Simulation summary

Formula & Symmetry & Case & Theory & Remark & Result \\
\hline
HfO$_2$ (hafnium oxide) & #29 & interstitial hydrogen next to a strontium-on-hafnium substitution, charge 0, spin 1/2, about C1 symmetry, nucleus: Hf with 7 O at 2.02 to 2.24 Å, 3.1 Å from the atom with the most spin & DD-PBE0 on HSE06 geometries & this charge is never the stable one; the electron may be partly the host's own & local spin population from Voronoi analysis -0.005 electrons \\
oxidation of the silicon model compound SiH(SiH$_3$)(OH)–H at the Si–H bond with AcOOH in water & - & 3 further explicit waters, etchant at 1 mol/L, multistep oxidation & ωB97M-V/C-PCM//B3LYP-D4 & this method missed its lab check; the change with temperature is unreliable & decadic logarithm of the Eyring–Polanyi rate per bond in s⁻¹ at 80 °C with etchant at 1 mol dm⁻³ -4.3 \\
Pt replacing Si near the interface of SiO$_2$ on Si(001) & - & 3.6 Å into the Si from interface 1 & r2SCAN meta-GGA & one site in one model; one charge is only metastable & thermodynamic charge-state transition energy (+2/+1) from the top of the silicon valence band -0.30 eV; thermodynamic charge-state transition energy (+1/0) from the top of the silicon valence band -0.13 eV; thermodynamic charge-state transition energy (-1/-2) from the top of the silicon valence band 1.05 eV \\
bare rutile GeO2(110) & - & ordered monolayer of the carboxylic acid C9H18O2 (R-COOH → RCOO* + H*, R = octyl, H* on a surface anion) & r2SCAN+rVV10 on rev-vdW-DF2 geometries & this kind of calculation missed its lab check; sensitive to the slab's thickness; at one density or more, protons moved, so the layer isn't quite the equation's product & most favourable monolayer density in terms of energy per molecule (of 2.8, 3.74 and 4.2) 2.80 molecules/nm² \\
single interstitial Ag atom in a-AlN & - & mean over cells' lowest sites & DD-PBE0 on r2SCAN geometries & not checked against measurements; a learned potential made the glass & ε(1+/1-) − E$_v$ 2.74 eV \\
bixbyite Y$_2$O$_3$ & - & titanium-on-yttrium substitution, on the Y site with 6 O neighbours at a mean 2.28 Å, net spin 0 μB at charge +1 and 1 μB at charge 0 & DD-r2SCAN & from an extrapolated curve; such barriers missed their lab check, and real ones can be far lower & classical activation energy for electron capture at charge +1, from the CC diagram 0.35 eV \\
2H-AlN & - & interstitial arsenic, neutral, 1 unpaired electron, 1e20 defects/cm³, averaged over directions & HSE06 (partly with r2SCAN force constants) + T-matrix and Boltzmann transport & the same calculation in r2SCAN missed its lab check; leaves out scattering by the defect's spin or reorientation & phonon heat conductivity at a temperature of 200 K 135 W/mK; phonon heat conductivity at a temperature of 400 K 82.8 W/mK; phonon heat conductivity at a temperature of 600 K 62.7 W/mK \\
unsupported 6-cation-layer ZrO$_2$ (001) slab cleaved from the antipolar Pbca phase & - & indexed on a 10.1 × 5.3 × 5.1 Å cell, bare, doped with 2 Y for Zr and 1 O vacancy per 53 Å² cell, dopants in the outermost cation layer & LDA on r2SCAN+rVV10 geometries & not checked against measurements; includes a lasting rearrangement of the host & solution energy relative to bixbyite Y$_2$O$_3$ and monoclinic ZrO$_2$ -0.288 eV per Y; E$_{vac}$ offset change vs. undoped film (dopant-side face − far face) -0.02 eV \\
ordered Mg$_{0.75}$Cd$_{0.25}$Te & #215 & scandium-on-magnesium substitution, an ordered alloy, with the pure elements as reservoirs & rev-vdW-DF2 with HSE06 band edges & not checked against measurements & energy of defect formation with the Fermi level at the gap centre -0.17 eV; ground-state defect charge for E$_F$ − E$_V$ = E$_g$/2 1 e \\
SiC & #186 & B_i at the 90° C-core Shockley partial in the basal plane, 4H polytype, Burgers vector 1/3⟨1-100⟩, line along ⟨11-20⟩, glide plane (0001), core structure: glide set, with the single-period reconstruction, one defect per 12.3 Å of line & r2SCAN meta-GGA & this method missed its lab check in Si; the clean core has a lower form, which was corrected for & defect–dislocation binding energy at E$_F$ = E$_V$ + 0.51 eV, positive for attraction 4.18 eV; defect–dislocation binding energy at E$_F$ = E$_V$ + 2.07 eV, positive for attraction 6.83 eV \\
dimerized Si$_{0.5}$Ge$_{0.5}$(100) (2×1) precovered with one H per dimer atom and loaded with an additional 3.3 HCl per nm² & - & recoil ejection of GeHSiCl3 from the surface, kick along the outward normal to the group GeHSiCl3 as a whole, which has 1 Ge-Ge and 1 Ge-Si bonds to the surface and whose Ge lies 3.46 Å below the highest atom, 1.22 nm² cell at 0 K, one trajectory after a recoil of 9.963 eV & r2SCAN molecular dynamics & - & GeHSiCl$_3$ center-of-mass kinetic energy along the surface normal at 178.99 fs 1.49 eV \\
substitutional Mn (for Al) at the Al$_3$Sc(111)‖BLG coincidence interface & - & one solute atom per 0.87 nm², matched at 3:16 surface cells, rotated by 30°, graphene strained by 1.8% and 1.8% & rev-vdW-DF2 & not checked against measurements; an idealized interface, with no sites tried inside the graphene & E$_{seg}$ at the most stable segregation site, relative to a substitutional site in bulk Al$_3$Sc (negative if bound) 0.34 eV \\